DFT results

Bi2Ag2K3Cs (Pm, no. 6) by GGA-PBEsol -> energy of mixing ΔE_mix (reference states: K2AgBi and Cs2AgBi, both in space group Cmcm) 10.66 meV/atom